With r²SCAN, we obtain for Y2Co2GeC (Immm) an electric field gradient V_zz at Ge of -13.2 ×10²¹ V/m², an EFG asymmetry (Ge) of 0.67, a size of the Ge NMR quadrupolar coupling C_Q of 62.4 MHz, a highest nuclear quadrupole resonance frequency of germanium of 10.0 MHz, an electric field gradient V_zz at C of -2.61 ×10²¹ V/m² and an EFG asymmetry (C) of 0.29.
Calculations on Ir2La (Fd-3m) with r²SCAN yield an electric field gradient V_zz at La of 0.00 ×10²¹ V/m².
Calculations on CuFe2La5 (I4/mcm) with r²SCAN yield an electric field gradient V_zz at Fe of 3.85 ×10²¹ V/m², an EFG asymmetry (Fe) of 0.28, an electric field gradient V_zz at Cu of -2.41 ×10²¹ V/m², an EFG asymmetry (Cu) of 0.00, a size of the Cu NMR quadrupolar coupling C_Q of 12.8 MHz and a highest nuclear quadrupole resonance frequency of copper of 6.42 MHz.
With r²SCAN, we obtain for tetragonal YOF (P4/nmm) an electric field gradient V_zz at F of -0.46 ×10²¹ V/m² and an EFG asymmetry (F) of 0.00.
With r²SCAN, we obtain for NiMgLa2Ca (P4/mmm) an electric field gradient V_zz at Ca of -0.56 ×10²¹ V/m², an EFG asymmetry (Ca) of 0.00, a size of the Ca NMR quadrupolar coupling C_Q of 0.553 MHz, a highest nuclear quadrupole resonance frequency of calcium of 0.119 MHz, an electric field gradient V_zz at La of 3.79 ×10²¹ V/m² and an EFG asymmetry (La) of 0.08.
Calculations on C14H15NO2 (Aea2) with r²SCAN+rVV10 yield an electric field gradient V_zz at O of 17.5 ×10²¹ V/m², an EFG asymmetry (O) of 0.77, a size of the O NMR quadrupolar coupling C_Q of 10.8 MHz, a highest nuclear quadrupole resonance frequency of oxygen of 2.97 MHz, an electric field gradient V_zz at N of -11.1 ×10²¹ V/m² and an EFG asymmetry (N) of 0.08.
With r²SCAN+rVV10, we obtain for GaRb3Se3 (C2/m) an electric field gradient V_zz at Ga of 5.66 ×10²¹ V/m², an EFG asymmetry (Ga) of 0.67, a size of the Ga NMR quadrupolar coupling C_Q of 23.4 MHz and a highest nuclear quadrupole resonance frequency of gallium of 12.5 MHz.
Calculations on TiY2Li3S6 (C2/m) with r²SCAN yield an electric field gradient V_zz at Y of 1.17 ×10²¹ V/m², an EFG asymmetry (Y) of 0.60, an electric field gradient V_zz at Ti of 6.02 ×10²¹ V/m², an EFG asymmetry (Ti) of 0.26, a size of the Ti NMR quadrupolar coupling C_Q of 35.9 MHz and a highest nuclear quadrupole resonance frequency of titanium of 7.65 MHz.
Calculations on OsCaNa2Cl8 (P2/m) with r²SCAN+rVV10 yield an electric field gradient V_zz at Na of 0.56 ×10²¹ V/m², an EFG asymmetry (Na) of 0.50, a size of the Na NMR quadrupolar coupling C_Q of 1.40 MHz, a highest nuclear quadrupole resonance frequency of sodium of 0.727 MHz, an electric field gradient V_zz at Ca of -4.65 ×10²¹ V/m² and an EFG asymmetry (Ca) of 0.74.
With r²SCAN, we obtain for Tutton salt Tl2Zn(SeO4)2·6H2O an electric field gradient V_zz at Se of -1.66 ×10²¹ V/m² and an EFG asymmetry (Se) of 0.57.
With r²SCAN, we obtain for Sc2H (Pna21) an electric field gradient V_zz at H of -0.19 ×10²¹ V/m², an EFG asymmetry (H) of 0.13, a size of the H NMR quadrupolar coupling C_Q of 0.013 MHz and a highest nuclear quadrupole resonance frequency of hydrogen of 0.010 MHz.
Calculations on NaCaAcBr6 (P-31c) with r²SCAN+rVV10 yield an electric field gradient V_zz at Na of 0.115 ×10²¹ V/m², an EFG asymmetry (Na) of 0.00, a size of the Na NMR quadrupolar coupling C_Q of 0.290 MHz, a highest nuclear quadrupole resonance frequency of sodium of 0.145 MHz, an electric field gradient V_zz at Ca of 0.22 ×10²¹ V/m² and an EFG asymmetry (Ca) of 0.00.
With r²SCAN+rVV10, we obtain for Y4SiTe3 (P2/c) an electric field gradient V_zz at Si of 0.39 ×10²¹ V/m² and an EFG asymmetry (Si) of 0.28.
With r²SCAN, we obtain for Sr2GeO4 (I4/mmm) an electric field gradient V_zz at Sr of -2.07 ×10²¹ V/m², an EFG asymmetry (Sr) of 0.00, a size of the Sr NMR quadrupolar coupling C_Q of 15.3 MHz, a highest nuclear quadrupole resonance frequency of strontium of 2.55 MHz, an electric field gradient V_zz at Ge of -7.51 ×10²¹ V/m² and an EFG asymmetry (Ge) of 0.00.
With r²SCAN, we obtain for AgPtCa4 (P4/mmm) an electric field gradient V_zz at Ca of -0.69 ×10²¹ V/m², an EFG asymmetry (Ca) of 0.78, a size of the Ca NMR quadrupolar coupling C_Q of 0.677 MHz, a highest nuclear quadrupole resonance frequency of calcium of 0.136 MHz, an electric field gradient V_zz at Ag of -1.11 ×10²¹ V/m² and an EFG asymmetry (Ag) of 0.00.
With r²SCAN+rVV10, we obtain for SnCs2Sb2 (Ibam) an electric field gradient V_zz at Sb of -36.0 ×10²¹ V/m², an EFG asymmetry (Sb) of 0.58, a size of the Sb NMR quadrupolar coupling C_Q of 473 MHz and a highest nuclear quadrupole resonance frequency of antimony of 134 MHz.